Computed values

DFT (PBEsol) run on Cu₂UAs₂ [P3̄m1] finished: E_f = -0.30 eV atom⁻¹
r2SCAN meta-GGA run on ordered BaZr₀.₅Ti₀.₅N₂ [P4mm] finished: calculated energy gap = 1.19 eV
DFT (PBEsol) run on Sr2LuNbO6 [C2/m], on the lattice of Sr2LaNbO6 (remark: doubtful) finished: reciprocal of the direction-averaged inverse hole effective mass = 2.031 m₀
HSE06 hybrid DFT run on WLa₆O₁₂ [R3̄] finished: calculated minimum direct energy gap = 4.707 eV